Computed values

Formula, Symmetry, Case, Method, Calculated VBM–CBM gap [eV]
GeSb2Te4, R3m, +2.4% uniaxial deformation along [11-20], DFT-LDA, 0.18